Calculated properties

rhombohedral PbNiF6 (space group R-3) by DFT (r2SCAN) -> modulus of rigidity 27 GPa, modulus of elasticity in tension 63 GPa